Computed values

Y2NiZn (space group Fm-3m) | SOGGA | density of states within about 0.2 eV of the Fermi level 0.591 states/eV per atom | mean Fermi velocity 4.370 10⁵ m/s | shear modulus (Hill average) 37.47 GPa | Young's modulus (Hill average) 97.27 GPa | elastic constant C11 128.7 GPa | elastic constant C12 55.99 GPa
PtNb$_{2}$ (space group No. 140), under an applied pressure of 3 GPa | r²SCAN | volume 17.5 Å³/atom
ordered Sc$_{0.5}$Ga$_{0.5}$N (space group No. 166) | PBEsol | elastic Debye temperature 724.3 K
Ti2WC2 (space group Cm) | SevenNet-l3i5 (machine-learned potential) | volume 12.0 Å³/atom
Ga$_{4}$Ca$_{2}$Sr (space group No. 71), (001) in-plane biaxial strain of +2.4% | HSE06 | calculated band gap 0.00 eV
Ti4C2GeZn (space group P-6m2), on the lattice of Ti4C2GeSn | r²SCAN | mean distance to the nearest neighbour 2.309 Å | mean distance from the Zn site to its 12 nearest neighbours 3.011 Å
PbTe$_{3}$ (space group No. 123) | PET-OMAD-S (machine-learned potential) (remark: without LO-TO splitting) | highest zone-center phonon frequency 128 cm-1
AlLuLi$_{2}$O$_{4}$ (space group No. 121) | TASK (remark: doubtful) | hole mass (harmonic mean over directions) 2.322 m_e
Zn$_{2}$MgPBr$_{3}$ (space group No. 6), at the lattice parameters of CdZn$_{2}$PBr$_{3}$ | PBEsol | lowest optical phonon at the zone centre (negative if imaginary) 41.41 cm⁻¹ | mean electronic relative permittivity 4.672 | long-wavelength refractive index (mean over directions) 2.162
Ti2Nb5 (space group R-3m) | BEEF-vdW | density of states within about 0.2 eV of the Fermi level 1.597 states/eV per atom
Ta2RhPd (space group P4/mmm) | PBEsol | lowest optical phonon at the zone centre (negative if imaginary) 102.1 cm⁻¹ | resistivity from phonons at 300 K (in the basal plane) 18.63 μΩ cm | resistivity from phonons at 300 K (along c) 18.37 μΩ cm | electron-phonon coupling constant λ 0.623 | electrons' mean free path at 300 K 4.555 nm
CuRuHfSi$_{2}$ (space group No. 119) | AM05 | formation energy -0.60 eV/atom
rhombohedral indium monoselenide, applied [1$\bar{1}$00]–[0001] shear of +1.5% | r2SCAN+D3(BJ) | lowest optical phonon at the zone centre (negative if imaginary) 40.04 cm⁻¹
CaCs$_{2}$ICl$_{3}$ (space group No. 71) | LDA | volume 37.5 Å³/atom
ordered In$_{0.6}$Al$_{0.4}$As$_{0.4}$Sb$_{0.6}$ (space group No. 160) | PBEsol | lowest optical phonon at the zone centre (negative if imaginary) 26.08 cm⁻¹
Sc4ZrZn (space group P4/mmm) | HSE06 | density of states within about 0.4 eV of the Fermi level 0.811 states/eV per atom
RbLi2SbBr6 (space group R-3) | LDA | volume 31.3 Å³/atom
IrNaS$_{2}$ (space group No. 166) | PBEsol | elastic constant C13 43.95 GPa | elastic constant C33 74.99 GPa | elastic constant C44 26.85 GPa | Poisson's ratio (Hill average) 0.282 | longitudinal speed of sound in a polycrystal 4.374 km/s | transverse speed of sound in a polycrystal 2.411 km/s
Cs2TlCl3 (space group Immm) | LDA | transverse speed of sound in a polycrystal 1.385 km/s | elastic Debye temperature 140.6 K
PbRuTeO6 (space group P312) | CAM-B3LYP | largest spin moment on one atom 1.343 μB
AlBeSiP$_{3}$ (space group No. 9) | optPBE-vdW | calculated band gap 1.57 eV
Al$_{4}$Co (space group No. 139) | r²SCAN | bulk modulus 116 GPa
SrLaNb2O6 (space group I-42m) | PBEsol | formation energy -2.90 eV/atom
SnZn$_{2}$AuCa (space group No. 107), at the lattice parameters of CaAuZn$_{2}$Ge | HSE12s (remark: without LO-TO splitting) | highest zone-center phonon frequency 210 cm-1
Ga$_{2}$CuLaMg (space group No. 119) | AM05 | density of states within about 0.2 eV of the Fermi level 0.482 states/eV per atom
NaAlSiSe4 (space group I-4) | PET-OMat-S (machine-learned potential) | elastic constant C44 14.86 GPa | Poisson's ratio (Hill average) 0.290 | longitudinal speed of sound in a polycrystal 3.226 km/s | transverse speed of sound in a polycrystal 1.754 km/s | elastic Debye temperature 193.3 K
MgScTiCSn (space group No. 47), uniaxial [010] strain of +2.25% | HSE06 | calculated band gap 0.00 eV
AlCuIrZr (space group No. 216) | HSE06 (remark: without LO-TO splitting) | highest zone-center phonon frequency 265 cm-1
TaScSrBaO$_{6}$ (space group No. 8) | r²SCAN | volume 13.6 Å³/atom
Ir2Co5NiGe4 (space group Fmm2) | PBEsol (remark: without LO-TO splitting) | highest zone-center phonon frequency 342 cm-1
ordered SnS$_{0.5}$Te$_{0.5}$ (space group No. 31), at the lattice parameters of Ge$_{2}$STe | r2SCAN+rVV10 | mean distance to the nearest neighbour 2.725 Å | mean distance from the Sn site to its 3 nearest neighbours 2.754 Å
Al$_{3}$P$_{2}$Bi (space group No. 115) | PET-MAD-S 1.6 (machine-learned potential) | volume 23.9 Å³/atom